First-principles data

* clean ruthenium (0001) surface, tricarbonyl(2,3-dimethylbutadiene)ruthenium adsorbed, 1.01 nm² cell: transition-state theory on rev-vdW-DF2//r2SCAN+rVV10 (remark: this method missed its lab check on desorption) Arrhenius activation energy of molecular desorption (250 °C) 3.48 eV, log10 of the rate constant of molecular desorption in s⁻¹ (150 °C) -20.7, log10 of the rate constant of molecular desorption in s⁻¹ (250 °C) -12.7, log10 of the rate constant of molecular desorption in s⁻¹ (350 °C) -7.4, log10 of the rate constant of molecular desorption in s⁻¹ (450 °C) -3.5
* bare Mo(110), bis(ethylbenzene)molybdenum adsorbed on a full inhibitor layer of acetic acid (bound by AcOH → C2H3O* + O* + ½ H2; 3.9 per nm²), less one molecule per cell,, 1.54 nm² cell: transition-state theory on r2SCAN+rVV10 (remark: not checked against measurements; the adsorbed precursor is ionized, so this holds only at about one per cell; with estimated vibrations) Arrhenius activation energy of molecular desorption (250 °C) 1.56 eV, log10 of the prefactor of molecular desorption in s⁻¹ (250 °C) 18.4, log10 of the rate constant of molecular desorption in s⁻¹ (150 °C) -0.2, log10 of the rate constant of molecular desorption in s⁻¹ (250 °C) 3.4, log10 of the rate constant of molecular desorption in s⁻¹ (350 °C) 5.8
* amorphous Al2O3 with 7.2 OH per nm², MoO2Cl2 adsorbed on a full inhibitor layer of methanethiol (bound by MeSH + OH* → CH3S* + H2O; 4.5 per nm²), less one molecule per cell,, 1.11 nm² cell: transition-state theory on r2SCAN+rVV10 (remark: not checked against measurements; one patch of a glass that a learned potential made; the slab has a lower form; with estimated vibrations) Arrhenius activation energy of molecular desorption (400 °C) 1.36 eV, log10 of the prefactor of molecular desorption in s⁻¹ (400 °C) 19.1, log10 of the rate constant of molecular desorption in s⁻¹ (250 °C) 6.0, log10 of the rate constant of molecular desorption in s⁻¹ (400 °C) 8.9, log10 of the rate constant of molecular desorption in s⁻¹ (550 °C) 10.7
* methylated a-SiO2 representing SiOCH, with surface densities of 2.8 nm⁻² for Si-CH3 and 1.4 nm⁻² for OH, tetrakis(dimethylamido)zirconium adsorbed, 1.45 nm² cell: transition-state theory on HSE06-D3(BJ)//r2SCAN+rVV10 (remark: not checked against measurements; one patch of a glass that a learned potential made; the slab may have a lower form) Arrhenius activation energy of molecular desorption (250 °C) 1.11 eV, log10 of the rate constant of molecular desorption in s⁻¹ (150 °C) 9.0, log10 of the rate constant of molecular desorption in s⁻¹ (250 °C) 11.5